First-principles data

formula  symmetry  case  functional  WF [eV]
Cu3Pd3Cr  -  (0001) thin film, thickness: approx. 11 Å, indexing: ordered cell, substitution: V for outermost Cr  r2SCAN  4.76
WCs2Br6 (111)  Fm-3m  film thickness 12.2 Å  r²SCAN+rVV10  4.16
MnWTa2 (001)  Pmma  film thickness 8.8 Å  r2SCAN  4.90
ZnPd5 (10-10)  P-62m  film thickness 12.3 Å  PBEsol  4.81